($\bar{1}$11)-oriented monoclinic ZrO$_{2}$ after surface hydroxylation (4.5 × 10¹⁴ OH/cm² in bridging sites), Cl atom (in ClMoO2; bonded to Mo) of the adsorbed product of the step O-H* + MoO2Cl2 → O-MoO2Cl* + HCl, θ = 0.75 nm⁻² by PBEsol ΔSCF on r2SCAN+rVV10 geometries (remark: its lab check passed, but had no case like this; the product may have lower forms) => Cl 2p3/2 binding energy (referenced to the vacuum level of the adsorbate-free surface, calibrated to one measured line) 203.92 eV
gas-phase dissociative electron attachment e⁻ + Pt(MeCp)Me2 → PtMe2⁻ + MeCp by r2SCAN-D4//ωB97X-D3(BJ) (remark: not checked against measurements) => thermochemical reaction threshold ΔE(0 K) 1.37 eV
alpha-quartz silica (space group P3$_{2}$21), P–O complex ($\mathrm{P_{Si}}$–$\mathrm{O_{i}}$), charge -1, atom: O with 1 P at 1.58 Å and 1 Si at 1.84 Å, part of the defect by r2SCAN ΔSCF (remark: such values missed their lab check) => O 1s core-electron binding energy shift (ΔCEBE) relative to the pristine lattice -2.25 eV, O 1s BE shift due to initial-state effects, relative to the perfect lattice -1.78 eV, final-state relaxation contribution to the O 1s BE shift from the perfect-lattice value -0.47 eV
R3m phase of InGaZnO$_{4}$ with tin impurities occupying 4% of the gallium lattice sites (4.9×10²⁰ per cm³), crystal with Ga and Zn in separate layers, periodic array of neutral dopants, at the undoped r2SCAN lattice, site symmetry 3m by r2SCAN meta-GGA (remark: not checked against measurements) => mean Sn nearest-neighbour bond length 2.010 Å, minimum nearest-neighbor bond length d$_{min}$ of Sn 1.999 Å, d$_{max}$(Sn–NN) 2.036 Å, magnitude of the Sn off-centring from the lattice site 0.01 Å, mean NN distance d$_{NN}$ of the replaced atom (undoped host) 1.932 Å
the aqueous half-reaction [MoF(OH)4(H2O)]⁻ + H⁺ + e⁻ ⇌ [MoF(OH)3(H2O)2]⁻ by LC-ωPBE-D3(BJ)/SMD//B3LYP-D4 with no outer waters (remark: the same calculation in ωB97M-V/SMD missed its lab check; the method's mean absolute error on like measurements is 0.44 V) => standard redox potential (vs. SHE) -0.45 V
m-HfO$_{2}$ ($\bar{1}$11) slab in vacuum (P21/c, 6 cation layers), bare, doped with 1 Ti for Hf per 44 Å² cell, dopants in the outermost cation layer by PBEsol on r2SCAN+rVV10 geometries (remark: not checked against measurements) => solution energy relative to rutile TiO$_{2}$ and monoclinic HfO$_{2}$ 0.038 eV per Ti, doping-induced change in the vacuum level difference (dopant-side surface minus opposite surface) 0.14 eV
Sn-doped InAs (F-43m, 6.6×10²⁰ cm⁻³, 3.7% of In sites substituted), periodic impurity array (q = 0), undoped r2SCAN+rVV10 latt. params., w/o SOC by TASK on r2SCAN geometries (remark: not checked against measurements; the band is ill-defined at some k-points; the Fermi level is uncertain; the sampled k-points may miss some valleys) => Fermi energy measured from the bottom of the conduction band 1.344 eV
bis(1-dimethylamino-2-propoxo)nickel adsorbed on hydroxylated α-Al2O3(0001), with 15.3 bridging OH per nm², not dissociated, surface concentration 0.73E14 cm-2 by r2SCAN+rVV10 => adsorbate net charge from Bader analysis 0.02 e, adsorption-induced vacuum level shift -0.24 eV
the gas-phase dissociative ionization e⁻ + CF2BrI → CF2I + Br⁺ + 2 e⁻ by PBE0-D3(BJ)//ωB97X-D3(BJ) => thermochemical reaction threshold ΔE(0 K) 14.37 eV
HfO$_{2}$/SiO$_{2}$ bilayer on (001) silicon, O atom (bonded to 1 Si at 1.71 Å and 3 Hf at 2.27 to 2.33 Å; 2.0 Å into the amorphous HfO2 from the SiO2/HfO2 interface nearest the channel's upper face) in a stack by HSE06 hybrid DFT (remark: one small model of the interface) => O IAO charge (ground state) -0.85 e
H on O's site in a stack of monoclinic HfO2(001) between TaN(001) electrodes, 2.3 Å from the electrode's outer plane at interface 1, at a site bonded to 2 Hf + 1 Ta, 7.5×10¹³ per cm² by GGA-PBEsol (remark: one site in one model; the defect moves or rebonds away from this site; includes a wider rearrangement of the stack; not checked against measurements) => E^f at E$_{F}$ of the metal electrode, vs. H$_{2}$ and O$_{2}$ molecules 5.03 eV
half-monolayer (2×1) phase of O in triply coordinated sites on Mo(110), C atom (bonded to O and Ru) of intact adsorbed tricarbonyl(2,3-dimethylbutadiene)ruthenium, θ = 0.89 nm⁻² by r2SCAN on r2SCAN+rVV10 geometries (remark: at best metastable, as a reacted form is lower) => net Bader charge of the carbon atom in the ground state 1.06 e, atoms-in-molecules (AIM) charge on C with the core vacancy present and its charge counted 0.41 e, Bader electrons gained by the adsorbate upon core-hole creation (overestimates the charge transfer) 0.92